First-principles data

Task: estimate the RPA, on RPBE's structures result for a (001)-oriented surface of Pd₂MgNa₂ (I4/mmm) (sites: 2).
Answer: adsorption energy of H in the RPA -0.09 eV, adsorption energy of CO in the RPA 0.03 eV and adsorption energy of H less that of CO in the RPA -0.13 eV

Task: estimate the r2SCAN result for Ni₄CuCa₃Sr₃O₁₅ (R3) (remark: the magnetic order is undecided).
Answer: net magnetic moment 0.00 μB per atom

Q: What does r2SCAN+rVV10 give for TcTi₂Zr₄ThSe₁₆ (C2/m) (remark: the magnetic order is undecided)?
A: The largest atomic moment is 2.10 μB, the magnetisation is 0.06 T and the lead of parallel spins over the best other order is -7 meV per magnetic atom.

Q: What does r2SCAN+rVV10 give for PdSiS (Pca2₁)?
A: The bulk modulus is 132 GPa.

Task: estimate the r2SCANh result for TiV2MoO10 (P21).
Answer: net magnetic moment 0.00 μB per atom

Q: What does HSE06 give for Al2Te2Se (Cc)?
A: The theoretical least direct gap is 2.92 eV and the theoretical band gap with spin-orbit coupling is 2.69 eV.

Task: estimate the r2SCAN+U+rVV10 result for W₇TaMnCa₇O₃₂ (P1).
Answer: formation energy -2.76 eV per atom

Q: What does HSE06 give for olivine-type Cd2GeO4 (Pnma)?
A: The formation energy is -1.42 eV per atom.

Q: What does HSE06, as a correction to r2SCAN+rVV10 give for a (100)-oriented surface of HfBaN₂ (P4/nmm)?
A: The ionisation energy by HSE06 is 3.25 eV and the electron affinity by HSE06 is 1.01 eV.

Task: estimate the vdW-DF-cx result for BiLaOSe₂ (P4/nmm).
Answer: density 7.04 g/cm³ and energy above competing phases 7 meV/atom

Q: What does r2SCAN give for a (100)-oriented surface of AgLuS₂ (Pnma)?
A: The ionization potential is 6.38 eV.

Task: estimate the a learned potential, on a structure that the potential relaxed and DFT didn't result for Hf₂Ca₂N₃ (R3̄m).
Answer: volume by a learned potential, on a structure that it relaxed and DFT didn't 15.91 Å³ per atom, formation energy by a learned potential, on a structure that it relaxed and DFT didn't -1.208 eV per atom and energy above rivals by a learned potential, on a structure that it relaxed and DFT didn't 333 meV per atom